Simulation summary

Formula, Symmetry, System, Theory, Remark, Result
bare Cu(111), -, "reaction SiMe2(nOct)(NMe2) → C12H28NSi* + H* (by C-H scission; SiMe2(nOct)(NMe2) = (dimethylamino)dimethyl(octyl)silane), 1.48 nm² cell", RPBE//r²SCAN+rVV10, r2SCAN+rVV10 missed its lab check on barriers; crowded by its periodic images, energy barrier with respect to the adsorbed state 1.54 eV; apparent activation energy relative to the separated reactants 2.84 eV
vanadium metal, Im-3m, "interstitial N atom (N_i), preferred site, N with 6 V nearest neighbors, NH3 as N source and H2 as by-product", RPBE on rescaled r²SCAN geometries, "the same calculation in r2SCAN missed its lab check on heats of solution; run without spin, though r2SCAN would give the crystal moments", energy of solution ΔE_sol (ZPE not included) -1.64 eV; solution energy E_sol with r²SCAN ZPE -2.03 eV
ferroelectric o-phase (Pca21) Hf0.5Zr0.5O2 (001) layer between two grounded N-terminated MoN (0001) contacts, -, "tFE = 8 cation layers, ordered alloy, MoN (NiAs type) strained to match the FE, single domain, abrupt electrode/FE interfaces, P = 0 for cubic fluorite", LDA on r²SCAN+rVV10 geometries, the same calculation in HSE06 missed its lab check; the electrode is strained by up to 8.1%; an electrode reconstructed, n-type SBH (polarization away from the interface) 2.26 eV; n-type Schottky barrier with polarisation pointing towards the interface 2.58 eV; Φp (P pointing away from the interface) 1.76 eV; EF − EV at the interface that the polarisation points towards 1.43 eV
dissociative electron attachment to gas-phase BH2(PH3) producing BH2⁻ and PH3, -, -, B2GP-PLYP-D3(BJ)//ωB97X-D3(BJ), not checked against measurements; a ground state's spin is unsure, thermodynamic energy threshold E_thr at 0 K 1.33 eV
titanium trialuminide, I4/mmm, "randomly distributed Ti vacancies, D0₂₂-type, defect concentration 25% on the titanium sublattice, 6.2 per 100 sites overall, no phonons, direction-averaged", PBEsol + Kubo-Greenwood, not checked against measurements, ρ_res 137 μΩ·cm; residual resistivity per unit defect concentration 22 μΩ cm per % of sites
α-cristobalite SiO2(101) with 4.9 Q3 silanols (single Si-OH) per nm², -, "reaction O-AlMe(OiPr)* + H → O-Al(OiPr)* + CH4 (ligand's removal by a hydrogen atom; following O-H* + AlMe2(OiPr) → O-AlMe(OiPr)* + CH4; the grafted Al is bonded to one O and one OH of the surface), periodic surface cell, 1.63 nm²", r²SCAN+rVV10, not checked against measurements, "E_ads of the unreacted molecule (negative = bound) -0.05 eV; E_rxn (separated products vs. separated reactants) -0.89 eV; pre-desorption reaction energy, from separated reactants to adsorbed products -1.12 eV; desorption energy of the gaseous product 0.23 eV"
aqueous ligand substitution [TiF3(OH)(H2O)2] + HF → [TiF4(H2O)2] + H2O, -, -, ωB97M-V/SMD//B3LYP-D4 with no outer waters, "not checked against measurements, and ωB97M-V/SMD's mean absolute error on binding constants is 8.1 log units", logarithm of the equilibrium constant (log_10 K) at 25 °C 7.1; standard-state reaction Gibbs free energy (25 °C) -40.6 kJ mol⁻¹
"vacancy-compensated In-doped Pca2₁ HfO2, In on 6.25% of cation sites and vacancies on 1.56% of O sites", -, "(001) thin film under +2% biaxial strain, one quasirandom Hf30In2O63 supercell", LDA, not checked against measurements, "mean static relative permittivity at constant strain 22.7; out-of-plane static dielectric constant at fixed strain 22.7; mean optical dielectric constant 5.12; εa at fixed strain (static, long axis) 20.0; static dielectric constant along b at fixed strain 25.5; ε33^S (static, polar axis c) 22.7"